## MgO (magnesium oxide) [P6$_{3}$/mmc, hexagonal]
DFT (r2SCAN) results
calculated density: 3.57 g/cm3
energy above the lowest-energy combination of other phases: 66 meV atom⁻¹
cohesive energy of the solid: 5.18 eV per atom
experimental value: MgO (Fm-3m): cohesive energy = 5.2 eV per atom (from formation heats); MgO (periclase, Fm-3m): density = 3.56 g/cm³ (listed as specific gravity)

## In$_{2}$ZrSe$_{2}$ (indium zirconium selenide) [P$\bar{3}$m1, trigonal]
r2SCAN+rVV10 results
calculated density: 6.24 g/cm3
energy above the lowest-energy combination of other phases: 114 meV atom⁻¹
cohesive energy of the solid: 4.16 eV per atom
density of states at the Fermi energy: 0.63 per eV per atom

## AsCuSe$_{2}$ [Pca2$_{1}$, orthorhombic]
r2SCAN+rVV10 results
net magnetic moment μ: 0.0 μ_B/atom

## Ba3Pt4Au11 [P-62m]
DFT (r2SCAN) results
E$_{f}$: -0.5 eV per atom

## Sc$_{2}$WO$_{6}$ (scandium tungsten oxide) [P321, trigonal], (30$\bar{3}$2) slab
DFT (r2SCAN) results
surface energy: 1.2 J/m2

## KNO$_{2}$Ti$_{2}$ [P$\bar{3}$m1, trigonal]
DFT (r2SCAN) results
V/N: 11 Å3/atom

## YScO$_{3}$ (yttrium scandium oxide) [Pnma, orthorhombic]
DFT (r2SCAN) results
calculated density: 4.93 g/cm3
energy above the lowest-energy combination of other phases: 15 meV atom⁻¹
cohesive energy of the solid: 7.19 eV per atom
experimental value: density = 4.931 g/cm³ (perovskite, from unit-cell volume)

## ordered ZnGe$_{0.5}$Si$_{0.5}$As$_{2}$ [I$\bar{4}$2m, tetragonal]
r2SCAN+rVV10 results
V/N: 22 Å3/atom

## ZrP$_{2}$ (zirconium phosphide) [Pnma, orthorhombic]
DFT (r2SCAN) results
shear modulus: 85 GPa
elastic modulus: 209 GPa

## Ge$_{3}$Se$_{4}$ [C2/m, monoclinic]
DFT (r2SCAN) results
net magnetic moment μ: 0.0 μ_B/atom

## CuOsO4 [Cmmm]
DFT (r2SCAN) results
largest atom-resolved magnetic moment: 0.58 μB
μ$_{0M}$: 0.00 T
E(lowest non-FM order) − E(FM): -25 meV per magnetic atom

## Sc2NSe [R-3m]
DFT (r2SCAN) results
net magnetic moment μ: 0.0 μ_B/atom

## Pb$_{2}$MnO$_{4}$ (lead manganese oxide) [P4$_{2}$/mbc, tetragonal]
DFT (r2SCAN) results
incompressibility: 72 GPa

## intermetallic NbGa$_{2}$Al [I$\bar{4}$m2, tetragonal]
DFT (r2SCAN) results
V/N: 16 Å3/atom

## CuBeO2 [P42/mmc], (100) surface
r2SCAN+U results
surface energy: 1.4 J/m2

## intermetallic Ta$_{2}$Ni$_{4}$Ir$_{3}$Al$_{6}$ [R3m, rhombohedral]
DFT (r2SCAN) results
calculated density: 10.57 g/cm3
energy above the lowest-energy combination of other phases: 85 meV atom⁻¹
cohesive energy of the solid: 5.84 eV per atom
density of states at the Fermi energy: 0.36 per eV per atom

## intermetallic ScCo$_{7}$Ga$_{16}$ [P1, triclinic]
DFT (r2SCAN) results
remark: the magnetic order is undecided
net magnetic moment μ: 0.0 μ_B/atom

## N$_{2}$NiSe$_{2}$Zr$_{2}$ [R$\bar{3}$m, rhombohedral], (10$\bar{1}$7) slab
DFT (r2SCAN) results
surface energy: 0.9 J/m2

## C$_{4}$IrN$_{4}$Y [I4/m, tetragonal], face: (0 0 1)
DFT (r2SCAN) results
dominant facet family's share of the equilibrium crystal shape (ECS) area: 74 %
flatness of the equilibrium crystal shape: 8.84
Wulff shape elongation: 1
area fraction of {001} facets in the Wulff shape: 74 %

## Zr$_{3}$NbAs$_{4}$ (zirconium niobium arsenide) [Pm$\bar{3}$m, cubic]
DFT (r2SCAN) results
calculated density: 6.92 g/cm3
energy above the lowest-energy combination of other phases: 166 meV atom⁻¹
cohesive energy of the solid: 5.40 eV per atom
density of states at the Fermi energy: 0.42 per eV per atom

## Ga$_{2}$AlF$_{7}$ (gallium aluminum fluoride) [Cmcm, orthorhombic]
r2SCAN+rVV10 results
V/N: 12 Å3/atom

## ZnMo$_{3}$S$_{4}$ (zinc molybdenum sulfide) [P1, triclinic]
DFT (r2SCAN) results
incompressibility: 88 GPa

## GeMg$_{2}$O$_{4}$ [P4$_{1}$22, tetragonal], (103) slab
DFT (r2SCAN) results
remark: may be polar
surface energy: 1.6 J/m2

## ordered Hg$_{0.25}$Zn$_{0.75}$Te$_{0.25}$Se$_{0.75}$ [R3m, rhombohedral]
r2SCAN+rVV10 results
E$_{b}$ (hydrogenic donor): 8.0 meV
effective donor Bohr radius a$_{D}$: 72.7 Å
static relative permittivity ε$_{r}$ screening a point charge: 12.4

## vaterite-type BO$_{3}$Y [C2/c, monoclinic], (010) slab
DFT (r2SCAN) results
IP: 6.4 eV

## GeO$_{4}$V [I4$_{1}$md, tetragonal]
r2SCAN+U results
V/N: 10 Å3/atom

## intermetallic Ta$_{7}$Al [Im$\bar{3}$m, cubic]
DFT-PBEsol results
net magnetic moment μ: 0.0 μ_B/atom

## Nb$_{5}$Sb$_{9}$Se$_{20}$ [P1, triclinic]
r2SCAN+D4 results
incompressibility: 29 GPa

## intermetallic LiHfPd$_{2}$ [I4/mmm, tetragonal]
DFT (r2SCAN) results
calculated band gap: 0.0 eV

## α-GaO(OH) [Pnma], (010) surface, against: InP
r2SCAN+rVV10 results
depth of the valence band maximum below the vacuum level in semilocal DFT: 7.91 eV
electron affinity χ from a semilocal functional: 3.85 eV

## AlBr$_{2}$I$_{4}$Sb [P$\bar{1}$, triclinic]
hybrid DFT (HSE06) results
calculated band gap: 2.8 eV

## C$_{5}$ClFY$_{2}$Zr$_{4}$ [R3m, rhombohedral]
r2SCAN+rVV10 results
V/N: 15 Å3/atom